First-principles data

We ran r2SCAN+rVV10 on a single Rh atom adsorbed at the B step edge (triangular microfacet) of Al(111) (remark: the adatom is metastable, as it's lower once it enters or rearranges the surface) and found that its d(Al)_min at the bottom of the step is 2.29 Å and its size of the Hirshfeld local spin moment at the step foot is 0.00 μB.